Calculated properties

Within r2SCAN meta-GGA, the 96 O atoms in a-InGaZnO4 obtained at a quenching rate of 270 K ps⁻¹ (undefected host, quenched structure no. 2) (remark: not checked against measurements; a learned potential made the glass) is found to have a mean initial-state O 1s binding-energy shift (of the 5 bonded to 2 In and 1 Zn, relative to the mean of all) of -0.43 eV, a mean initial-state O 1s binding-energy shift (of the 7 bonded to 2 In and 2 Zn, relative to the mean of all) of -0.33 eV, a mean initial-state O 1s binding-energy shift (of the 4 bonded to 3 In, relative to the mean of all) of -0.28 eV, a mean initial-state O 1s binding-energy shift (of the 4 bonded to 3 In and 1 Zn, relative to the mean of all) of -0.06 eV, a mean initial-state O 1s binding-energy shift (of the 11 bonded to 1 In and 2 Ga, relative to the mean of all) of 0.07 eV and a mean initial-state O 1s binding-energy shift (of the 15 bonded to 1 In, 1 Ga and 1 Zn, relative to the mean of all) of -0.17 eV.